Compound  Space group  System  Theory  Remark  Result  lab value
NbCr₂InB₄  Pmmm, #47  -  r²SCAN  -  density ρ 7.207 g/cm3; average nearest-neighbor distance 2.027 angstrom; unit-cell edge length a 3.015 angstrom; b lattice parameter 3.084 angstrom; c 8.796 angstrom; avg. NN distance at the Nb site (12 neighbors) 2.387 angstrom  -
Na₃TaS₄  I4̄2m, #121  -  r²SCAN  -  mean atomic volume 28.0 Å3/atom  -
BaSrIn2  R3m  -  r²SCAN  -  density ρ 4.802 g/cm3; average nearest-neighbor distance 3.235 angstrom; unit-cell edge length a 5.140 angstrom; c 20.61 angstrom; avg. NN distance at the In site (3 neighbors) 3.114 angstrom  -
Lu₂CCl₂  R3̄m, #166  +2% uniaxial deformation along [11̄00]  PET-MAD-S 1.6+D3(BJ) (machine-learned potential)  -  mean atomic volume 20.3 Å3/atom  -
Cu3Ag6In2  C2/m  -  HSE12s+SOC  -  density of states within about 0.4 eV of the Fermi energy 0.248 states/eV per atom  -
Sn₅S₂SeTe₂  R3̄m, #166  +0.8% isotropic strain within the (0001) plane  HSE  -  theoretical energy band gap 0.00 eV  -
HfTi4Se10  P-3m1  -  PET-MAD-S 1.6 (machine-learned potential)  doubtful: it includes the strain energy of another functional's geometry  formation energy -1.34 eV atom⁻¹  -
Hf₃Ti₃Ru₄Ir₂  P4/mmm, #123  -  GGA-PBEsol  -  K0 223 GPa  -
Mg₂YAsO₆  R3, #146  -  DD-r²SCANH  -  theoretical minimum direct band gap 7.304 eV  -
Y3Zn2Ga  P-3m1  +2.4% biaxial strain in the (0001) plane  HSE  -  mean atomic volume 23.9 Å3/atom  -
ZnMn₂SnO₆  R3, #146  antiferromagnetic order between adjacent (0001) planes  HSE  -  magnetic moment per atom 0.20 μB/atom  -
Sr₂ZrPtO₆  I4/m, #87  -  N12  -  mean atomic volume 12.8 Å3/atom  -
InBAsSb  P4/mmm, #123  -  HSE12  -  mean atomic volume 20.2 Å3/atom  -
NaCl  R3m, #160  -1.5% isotropic strain within the (112̄0) plane  HSE  -  theoretical minimum direct band gap 6.197 eV  unstrained NaCl (cubic, Fm-3m): band gap 8.8 eV
Hf₅TaAg₂  P4̄m2, #115  +2.4% strain along the [001] axis, no transverse cell relaxation  HSE  -  theoretical energy band gap 0.00 eV  -
Pt4Ni5  I4/mmm  +0.8% biaxial strain in the (001) plane  SevenNet-l3i5 (machine-learned potential)  -  mean atomic volume 13.2 Å3/atom  -
HfZrVS₆  R3, #146  -  vdW-DF  -  theoretical energy band gap 0.00 eV  -
Sc₂AuGe₃  P3m1, #156  -  PET-MAD-S 1.6 (machine-learned potential)  without LO-TO splitting  highest Γ-point phonon frequency 245 cm⁻¹  -
MnNi₈Pt₂Pd  Amm2, #38  -  GGA-PBEsol  -  density of states within about 0.4 eV of the Fermi energy 1.388 states/eV per atom; electron spin polarization in an energy window around EF -35.57 %; largest on-site spin moment 3.275 Bohr magnetons  -
V5Pd  P4/mmm  -  CHGNet 0.3.0 (machine-learned potential)  -  mean atomic volume 13.8 Å3/atom  -
ScY₂GaN₄  Cmmm, #65  -  r²SCAN  -  hole effective mass (harmonic mean over directions) 0.365 mₑ  -
Y₂CoCrO₆  R3̄, #148  -  HSE  -  hole effective mass (harmonic mean over directions) 2.247 mₑ; largest on-site spin moment 2.395 Bohr magnetons  -
WSi₂  Pnma, #62  +0.8% isotropic strain within the (001) plane  HSE  -  density of states within about 0.4 eV of the Fermi energy 0.067 states/eV per atom; strain-induced change in total energy 2.578 meV per atom; average of the two in-plane principal stresses (tension taken as positive) 3.645 GPa  -
TaRuCo2  P4/mmm  -1.2% uniaxial strain along [100]  GGA-PBEsol  -  mean atomic volume 12.5 Å3/atom  -